compound & case & method & remark & result \\
\hline
BPSG with an atomic ratio B:P:Si = 3:2:14 (modeled as Si$_{28}$B$_{6}$P$_{4}$O$_{75}$) & one CO2 molecule, at one cell's bottleneck, in a ring of 5 Si, 1 B, 1 P and 7 O atoms, centred 2.19 Å from the nearest atom of the undisturbed glass, closest contact O to B 2.41 Å, at the transition state & r2SCAN+rVV10 & the glass is a bond-switching model & harmonic wavenumber of the guest with the glass held still (7th highest mode) 170 cm-1; harmonic wavenumber of the guest with the glass held still (8th highest mode) 160 cm-1 \\
densified amorphous SiO2 & one NH3 molecule, at one cell's bottleneck, in a ring of 11 Si and 11 O atoms, centred 2.13 Å from the nearest atom of the undisturbed glass, closest contact H to O 1.93 Å, at the transition state & r2SCAN+rVV10 & the glass is a bond-switching model; a lower path may be missing & harmonic wavenumber of the guest with the glass held still (7th highest mode) 610 cm-1; harmonic wavenumber of the guest with the glass held still (8th highest mode) 440 cm-1; harmonic wavenumber of the guest with the glass held still (9th highest mode) 370 cm-1; harmonic wavenumber of the guest with the glass held still (10th highest mode) 290 cm-1; harmonic wavenumber of the guest with the glass held still (11th highest mode) 220 cm-1 \\
HfSiO$_{4}$ (amorphous) & one H2O molecule, guest stationary in the most stable position of one cell, its centre 2.44 Å from the nearest atom of the empty glass, nearest guest–host pair H–O at 1.57 Å & r2SCAN+rVV10 & a learned potential made the glass; bonds of the glass change; for the intact gas, which may also react with the glass & harmonic wavenumber of the guest with the glass held still (highest mode) 3330 cm-1; harmonic wavenumber of the guest with the glass held still (2nd highest mode) 2500 cm-1; harmonic wavenumber of the guest with the glass held still (3rd highest mode) 1480 cm-1; harmonic wavenumber of the guest with the glass held still (4th highest mode) 1110 cm-1; harmonic wavenumber of the guest with the glass held still (5th highest mode) 830 cm-1; harmonic wavenumber of the guest with the glass held still (6th highest mode) 700 cm-1 \\
hydrogenated amorphous silicon, with 10% H (modelled as H12Si108) & one H2O molecule, at one cell's lowest site, centred 2.31 Å from the nearest atom of the undisturbed glass, closest contact H to H 1.94 Å, at rest & r2SCAN+rVV10 & a learned potential made the glass; for the intact gas, which may also react with the glass & harmonic wavenumber of the guest with the glass held still (7th highest mode) 170 cm-1; harmonic wavenumber of the guest with the glass held still (8th highest mode) 100 cm-1; harmonic wavenumber of the guest with the glass held still (9th highest mode) 70 cm-1 \\
Al$_{2}$O$_{3}$ (amorphous) & one He atom, guest stationary in the most stable position of one cell, its centre 2.59 Å from the nearest atom of the empty glass, nearest guest–host pair He–O at 2.63 Å & r2SCAN+rVV10 & a learned potential made the glass & harmonic wavenumber of the guest with the glass held still (highest mode) 260 cm-1; harmonic wavenumber of the guest with the glass held still (2nd highest mode) 220 cm-1; harmonic wavenumber of the guest with the glass held still (3rd highest mode) 190 cm-1 \\
organosilicate glass (SiCOH) with two methyl groups to three Si (modelled as Si27C18O45H54) & one H2O molecule, at one cell's bottleneck, in a ring of 7 Si and 7 O atoms, centred 2.22 Å from the nearest atom of the undisturbed glass, closest contact H to H 1.95 Å, at the transition state & r2SCAN+rVV10 & the glass is a bond-switching model; a lower path may be missing & harmonic wavenumber of the guest with the glass held still (7th highest mode) 190 cm-1; harmonic wavenumber of the guest with the glass held still (8th highest mode) 120 cm-1 \\
TiO$_{2}$ (amorphous) & one Ar atom, guest stationary in the most stable position of one cell, its centre 2.34 Å from the nearest atom of the empty glass, nearest guest–host pair Ar–O at 2.63 Å & r2SCAN+rVV10 & a learned potential made the glass & harmonic wavenumber of the guest with the glass held still (highest mode) 220 cm-1; harmonic wavenumber of the guest with the glass held still (2nd highest mode) 180 cm-1; harmonic wavenumber of the guest with the glass held still (3rd highest mode) 140 cm-1 \\
a-C:H with a hydrogen content of 36 at.% (simulation cell C$_{96}$H$_{54}$) & one Kr atom, at the TS, bottleneck of one cell, d(center–nearest atom) = 1.49 Å in the unperturbed host, guest–host d$_{min}$ = 1.94 Å for Kr···H & r2SCAN+rVV10 & the glass is a bond-switching model & harmonic wavenumber of the guest with the glass held still (highest mode) 290 cm-1; harmonic wavenumber of the guest with the glass held still (2nd highest mode) 160 cm-1 \\
amorphous SiN:H containing 20 at.% hydrogen (modeled as Si$_{44}$N$_{62}$H$_{26}$) & one NO molecule, guest stationary in the most stable position of one cell, its centre 2.05 Å from the nearest atom of the empty glass, nearest guest–host pair N–H at 2.15 Å & r2SCAN+rVV10 & the glass is a bond-switching model; the search can miss sites where the gas takes an electron or reacts & harmonic wavenumber of the guest with the glass held still (highest mode) 1850 cm-1; harmonic wavenumber of the guest with the glass held still (2nd highest mode) 290 cm-1; harmonic wavenumber of the guest with the glass held still (3rd highest mode) 190 cm-1; harmonic wavenumber of the guest with the glass held still (4th highest mode) 150 cm-1; harmonic wavenumber of the guest with the glass held still (5th highest mode) 110 cm-1; harmonic wavenumber of the guest with the glass held still (6th highest mode) 90 cm-1 \\
phosphorus-doped oxide (PSG) with 1 P per 8 Si (Si$_{32}$P$_{4}$O$_{74}$ cell) & one triplet O2 molecule, guest stationary in the most stable position of one cell, its centre 2.97 Å from the nearest atom of the empty glass, nearest guest–host pair O–O at 2.89 Å & r2SCAN+rVV10 & the glass is a bond-switching model; the search can miss sites where the gas takes an electron or reacts & harmonic wavenumber of the guest with the glass held still (highest mode) 1630 cm-1; harmonic wavenumber of the guest with the glass held still (2nd highest mode) 130 cm-1; harmonic wavenumber of the guest with the glass held still (3rd highest mode) 90 cm-1; harmonic wavenumber of the guest with the glass held still (4th highest mode) 60 cm-1; harmonic wavenumber of the guest with the glass held still (5th highest mode) 60 cm-1 \\
organosilica glass (SiCOH) with Si:CH3 = 3:1 (model composition Si$_{30}$C$_{10}$O$_{55}$H$_{30}$) & one CO2 molecule, at the TS, bottleneck of one cell, d(center–nearest atom) = 2.33 Å in the unperturbed host, guest–host d$_{min}$ = 2.23 Å for O···H & r2SCAN+rVV10 & the glass is a bond-switching model & harmonic wavenumber of the guest with the glass held still (7th highest mode) 70 cm-1; harmonic wavenumber of the guest with the glass held still (8th highest mode) 50 cm-1 \\
carbon-doped oxide (SiCOH) with one CH3 per Si (amorphous Si$_{22}$C$_{22}$O$_{33}$H$_{66}$ model) & one NH3 molecule, TS at the bottleneck of a single cell, center 1.51 Å from the nearest atom of the guest-free glass, closest contact d(H···H) = 2.10 Å & r2SCAN+rVV10 & the glass is a bond-switching model; one of the path's saddles is unconfirmed, so the barrier may be too low & harmonic wavenumber of the guest with the glass held still (highest mode) 3570 cm-1; harmonic wavenumber of the guest with the glass held still (2nd highest mode) 3560 cm-1; harmonic wavenumber of the guest with the glass held still (3rd highest mode) 3440 cm-1; harmonic wavenumber of the guest with the glass held still (4th highest mode) 1640 cm-1; harmonic wavenumber of the guest with the glass held still (5th highest mode) 1640 cm-1; harmonic wavenumber of the guest with the glass held still (6th highest mode) 1040 cm-1 \\
sp²-hybridized amorphous BN & one Ar atom, at the TS, bottleneck of one cell, d(center–nearest atom) = 2.09 Å in the unperturbed host, guest–host d$_{min}$ = 2.32 Å for Ar···B & r2SCAN+rVV10 & the glass is a bond-switching model; bonds of the glass change; counted from a lower form of the glass; one of the path's saddles is unconfirmed, so the barrier may be too low & harmonic wavenumber of the guest with the glass held still (highest mode) 370 cm-1; harmonic wavenumber of the guest with the glass held still (2nd highest mode) 220 cm-1 \\
amorphous SiC:H with a hydrogen content of 42 at.% (simulation cell Si$_{40}$C$_{44}$H$_{60}$) & one Ar atom, guest stationary in the most stable position of one cell, its centre 2.46 Å from the nearest atom of the empty glass, nearest guest–host pair Ar–H at 2.56 Å & r2SCAN+rVV10 & the glass is a bond-switching model & harmonic wavenumber of the guest with the glass held still (highest mode) 130 cm-1; harmonic wavenumber of the guest with the glass held still (2nd highest mode) 60 cm-1; harmonic wavenumber of the guest with the glass held still (3rd highest mode) 20 cm-1 \\
amorphous silicon oxycarbide with 9% C and no H (modelled as Si42C10O64) & one CH4 molecule, at one cell's lowest site, centred 3.15 Å from the nearest atom of the undisturbed glass, closest contact H to O 2.77 Å, at rest & r2SCAN+rVV10 & the glass is a bond-switching model & harmonic wavenumber of the guest with the glass held still (highest mode) 3140 cm-1; harmonic wavenumber of the guest with the glass held still (2nd highest mode) 3120 cm-1; harmonic wavenumber of the guest with the glass held still (3rd highest mode) 3100 cm-1; harmonic wavenumber of the guest with the glass held still (4th highest mode) 3000 cm-1; harmonic wavenumber of the guest with the glass held still (5th highest mode) 1540 cm-1; harmonic wavenumber of the guest with the glass held still (6th highest mode) 1540 cm-1 \\
amorphous Ta2O5 & one Ar atom, at one cell's bottleneck, in a ring of 5 Ta and 5 O atoms, centred 1.9 Å from the nearest atom of the undisturbed glass, closest contact Ar to O 2.65 Å, at the transition state & r2SCAN+rVV10 & a learned potential made the glass & harmonic wavenumber of the guest with the glass held still (highest mode) 240 cm-1; harmonic wavenumber of the guest with the glass held still (2nd highest mode) 230 cm-1 \\
ZrO$_{2}$ (amorphous) & one Kr atom, guest stationary in the most stable position of one cell, its centre 2.1 Å from the nearest atom of the empty glass, nearest guest–host pair Kr–O at 2.70 Å & r2SCAN+rVV10 & a learned potential made the glass; bonds of the glass change & harmonic wavenumber of the guest with the glass held still (highest mode) 150 cm-1; harmonic wavenumber of the guest with the glass held still (2nd highest mode) 130 cm-1; harmonic wavenumber of the guest with the glass held still (3rd highest mode) 110 cm-1 \\
amorphous SiCN:H dielectric whose H atomic fraction is 39% (represented by Si$_{36}$N$_{22}$C$_{28}$H$_{54}$) & one CH4 molecule, guest stationary in the most stable position of one cell, its centre 2.88 Å from the nearest atom of the empty glass, nearest guest–host pair H–H at 2.37 Å & r2SCAN+rVV10 & the glass is a bond-switching model & harmonic wavenumber of the guest with the glass held still (7th highest mode) 1320 cm-1; harmonic wavenumber of the guest with the glass held still (8th highest mode) 1310 cm-1; harmonic wavenumber of the guest with the glass held still (9th highest mode) 1300 cm-1; harmonic wavenumber of the guest with the glass held still (10th highest mode) 180 cm-1; harmonic wavenumber of the guest with the glass held still (11th highest mode) 150 cm-1; harmonic wavenumber of the guest with the glass held still (12th highest mode) 110 cm-1 \\
HfO$_{2}$ (amorphous) & one H2O molecule, guest stationary in the most stable position of one cell, its centre 0.93 Å from the nearest atom of the empty glass, nearest guest–host pair H–O at 1.51 Å & r2SCAN+rVV10 & a learned potential made the glass; bonds of the glass change; for the intact gas, which may also react with the glass & harmonic wavenumber of the guest with the glass held still (highest mode) 3490 cm-1; harmonic wavenumber of the guest with the glass held still (2nd highest mode) 2680 cm-1; harmonic wavenumber of the guest with the glass held still (3rd highest mode) 1570 cm-1; harmonic wavenumber of the guest with the glass held still (4th highest mode) 990 cm-1; harmonic wavenumber of the guest with the glass held still (5th highest mode) 800 cm-1; harmonic wavenumber of the guest with the glass held still (6th highest mode) 770 cm-1 \\
Si$_{36}$F$_{8}$O$_{68}$ model of FSG (SiOF) containing 7 atom % F & one Cl2 molecule, TS structure at one cell's bottleneck, ring: 12 Si and 12 O, center to nearest atom of undisturbed glass: 2.47 Å, shortest contact: Cl–F 2.77 Å & r2SCAN+rVV10 & the glass is a bond-switching model & harmonic wavenumber of the guest with the glass held still (highest mode) 570 cm-1; harmonic wavenumber of the guest with the glass held still (2nd highest mode) 190 cm-1; harmonic wavenumber of the guest with the glass held still (3rd highest mode) 140 cm-1; harmonic wavenumber of the guest with the glass held still (4th highest mode) 110 cm-1; harmonic wavenumber of the guest with the glass held still (5th highest mode) 90 cm-1 \\
amorphous SiCN:H dielectric whose H atomic fraction is 21% (represented by Si$_{46}$N$_{32}$C$_{26}$H$_{28}$) & one Ar atom, guest stationary in the most stable position of one cell, its centre 2.35 Å from the nearest atom of the empty glass, nearest guest–host pair Ar–H at 2.39 Å & r2SCAN+rVV10 & the glass is a bond-switching model & harmonic wavenumber of the guest with the glass held still (highest mode) 100 cm-1; harmonic wavenumber of the guest with the glass held still (2nd highest mode) 50 cm-1; harmonic wavenumber of the guest with the glass held still (3rd highest mode) 30 cm-1 \\